Computed values

1. Lu<sub>2</sub>Sn<sub>2</sub>O<sub>7</sub> in #227: r2SCANh static dielectric constant 20.1
2. Li2ZnGeO4 in Pc: r2SCANh static dielectric constant 6.4